DFT results

tetragonal IrCuIn4 in P4/mmm; PBEsol; out-of-plane (c-axis) ρλ product: 10.91 10⁻¹⁶ Ω m²
tetragonal Cs2SeF4Cl2 in I4/m; r²SCAN; formation energy per atom: -2.0 eV per atom